When a free-standing (100) slab of antipolar orthorhombic (Pbca) ZrO2 with 6 cation layers (Miller indices referred to a 10.1 × 5.3 × 5.1 Å cell, NH substituted for O, 2 per 27 Å² surface cell on each side) is calculated with LDA on r²SCAN+rVV10 geometries (remark: not checked against measurements; the bare film is only metastable), the reaction energy ΔE per replacement of O with NH on the pristine film, consuming NH3 and releasing H2O (negative if favourable) is 0.776 eV.
When a substrate-free HfO2 film with a thickness of 6 cation layers, cut parallel to the (101) plane of the polar Pca21 crystal (polar along c, 1×2 lateral cell, O²⁻ excess on the positive face and equal deficit on the negative face, each 1 per 73 Å²) is calculated with r²SCAN on r²SCAN+rVV10 geometries (remark: not checked against measurements; the bare film is only metastable), the reaction energy ΔEr for placing charges on the bare slab's two surfaces (per pair, exothermic if negative) is -1.858 eV.
When a substrate-free Hf0.5Zr0.5O2 film with a thickness of 8 cation layers, cut parallel to the (101) plane of the polar Pca21 crystal (alternating hafnium and zirconium planes, polar along c, oxygen atoms added in peroxide form, 1 for every 37 Å² of each face) is calculated with one-shot HSE06 on r²SCAN+rVV10 orbitals and geometries (remark: not checked against measurements; includes the effect of the field from its faces' net charge; the bare film is only metastable; it may have no barrier to the lower form; only metastable), the surface peroxide formation energy E_f per extra O atom (bare slab reference, O2 reservoir, negative if favorable) is -0.173 eV.